1. ramanite-(Rb) (RbB5O6(OH)4·2H2O): r2SCAN+rVV10 electron occupation of the 2p subshell per oxygen atom 4.9, normalized first moment of the occupied O 2p projected density of states about the VBM -2.75 eV
2. Ni2S (space group C2/c): r²SCAN electron occupation of the 3d subshell per nickel atom 8.9, centre of gravity of the occupied Ni 3d states with respect to the Fermi energy -2.19 eV, electron occupation of the 3p subshell per sulfur atom 4.6, centre of gravity of the occupied S 3p states with respect to the Fermi energy -6.56 eV
3. Sr3Pb(CO3)4 (space group R32): r²SCAN electron occupation of the 6s subshell per lead atom 1.9, normalized first moment of the occupied Pb 6s projected density of states about the VBM -5.65 eV, electron occupation of the 6p subshell per lead atom 0.8, normalized first moment of the occupied Pb 6p projected density of states about the VBM -3.86 eV, electron occupation of the 2p subshell per carbon atom 1.4, normalized first moment of the occupied C 2p projected density of states about the VBM -5.99 eV
4. Y2MgZr3N6 (space group C2/m): r²SCAN electron occupation of the 4d subshell per yttrium atom 1.6, centre of gravity of the occupied Y 4d states with respect to the Fermi energy -4.01 eV, electron occupation of the 4d subshell per zirconium atom 2.2, centre of gravity of the occupied Zr 4d states with respect to the Fermi energy -4.37 eV, electron occupation of the 2p subshell per nitrogen atom 4.2, centre of gravity of the occupied N 2p states with respect to the Fermi energy -4.31 eV
5. alpha-Na3Sc2(PO4)3: r²SCAN electron occupation of the 3d subshell per scandium atom 1.2, normalized first moment of the occupied Sc 3d projected density of states about the VBM -3.34 eV, electron occupation of the 3p subshell per phosphorus atom 1.0, normalized first moment of the occupied P 3p projected density of states about the VBM -4.85 eV, electron occupation of the 2p subshell per oxygen atom 5.1, normalized first moment of the occupied O 2p projected density of states about the VBM -2.51 eV
6. Mn4FeGa (space group C2/m): r²SCAN electron occupation of the 3d subshell per manganese atom 5.7, centre of gravity of the occupied Mn 3d states with respect to the Fermi energy -2.86 eV, electron occupation of the 3d subshell per iron atom 6.9, centre of gravity of the occupied Fe 3d states with respect to the Fermi energy -1.62 eV, electron occupation of the 4s subshell per gallium atom 1.3, centre of gravity of the occupied Ga 4s states with respect to the Fermi energy -7.26 eV
7. C5H5O4Cl (space group P-1): r2SCAN+rVV10 electron occupation of the 2p subshell per carbon atom 2.4, normalized first moment of the occupied C 2p projected density of states about the VBM -4.98 eV, electron occupation of the 1s subshell per hydrogen atom 0.5, normalized first moment of the occupied H 1s projected density of states about the VBM -5.76 eV, electron occupation of the 2p subshell per oxygen atom 4.7, normalized first moment of the occupied O 2p projected density of states about the VBM -3.66 eV
8. C14H20BClFeOSn (space group P-1): r2SCAN+rVV10 electron occupation of the 3d subshell per iron atom 6.7, normalized first moment of the occupied Fe 3d projected density of states about the VBM -0.55 eV, electron occupation of the 5s subshell per tin atom 1.1, normalized first moment of the occupied Sn 5s projected density of states about the VBM -7.89 eV, electron occupation of the 5p subshell per tin atom 1.4, normalized first moment of the occupied Sn 5p projected density of states about the VBM -3.47 eV
9. Ba2CaAlGe2 (space group Ibam): r²SCAN electron occupation of the 5p subshell per barium atom 6.0, centre of gravity of the occupied Ba 5p states with respect to the Fermi energy -14.50 eV, electron occupation of the 3p subshell per aluminum atom 2.1, centre of gravity of the occupied Al 3p states with respect to the Fermi energy -4.29 eV, electron occupation of the 4s subshell per germanium atom 1.6, centre of gravity of the occupied Ge 4s states with respect to the Fermi energy -8.33 eV
10. Y2Pd3Ag2 (space group C2/m): r²SCAN electron occupation of the 4d subshell per yttrium atom 1.9, centre of gravity of the occupied Y 4d states with respect to the Fermi energy -2.60 eV, electron occupation of the 4d subshell per palladium atom 9.4, centre of gravity of the occupied Pd 4d states with respect to the Fermi energy -3.04 eV, electron occupation of the 4d subshell per silver atom 9.8, centre of gravity of the occupied Ag 4d states with respect to the Fermi energy -4.95 eV
11. LuMn6Sn6 (space group P6/mmm): r²SCAN electron occupation of the 5d subshell per lutetium atom 2.4, centre of gravity of the occupied Lu 5d states with respect to the Fermi energy -2.78 eV, electron occupation of the 4f subshell per lutetium atom 14, centre of gravity of the occupied Lu 4f states with respect to the Fermi energy -5.46 eV, electron occupation of the 3d subshell per manganese atom 5.7, centre of gravity of the occupied Mn 3d states with respect to the Fermi energy -2.75 eV
12. C26H26BrN3O3 (space group P1): r2SCAN+rVV10 electron occupation of the 2p subshell per nitrogen atom 3.5, normalized first moment of the occupied N 2p projected density of states about the VBM -3.68 eV, electron occupation of the 4p subshell per bromine atom 5.0, normalized first moment of the occupied Br 4p projected density of states about the VBM -2.17 eV
13. CaPd4Au8 (space group I4/mmm): r²SCAN electron occupation of the 4d subshell per palladium atom 9.4, centre of gravity of the occupied Pd 4d states with respect to the Fermi energy -2.43 eV, electron occupation of the 5d subshell per gold atom 9.8, centre of gravity of the occupied Au 5d states with respect to the Fermi energy -4.00 eV
14. Cs3AlP2 (space group P2_1/c): r2SCAN+rVV10 electron occupation of the 5p subshell per cesium atom 5.9, normalized first moment of the occupied Cs 5p projected density of states about the VBM -9.46 eV, electron occupation of the 3p subshell per aluminum atom 1.9, electron occupation of the 3p subshell per phosphorus atom 4.4, normalized first moment of the occupied P 3p projected density of states about the VBM -1.27 eV
15. La6Ru3Bi (space group P2_1/m): r²SCAN electron occupation of the 5d subshell per lanthanum atom 2.1, centre of gravity of the occupied La 5d states with respect to the Fermi energy -1.88 eV, electron occupation of the 4f subshell per lanthanum atom 0.2, centre of gravity of the occupied La 4f states with respect to the Fermi energy -1.67 eV, electron occupation of the 4d subshell per ruthenium atom 7.4, centre of gravity of the occupied Ru 4d states with respect to the Fermi energy -1.92 eV
16. V(SO4)F (space group P-1): r2SCAN+U electron occupation of the 2p subshell per fluorine atom 5.6, normalized first moment of the occupied F 2p projected density of states about the VBM -5.23 eV